Calculated properties

We ran rev-vdW-DF2 on rhombohedral Pb4HgSeTe4 (R3m) and found that its volume is 33.5 Å³/atom.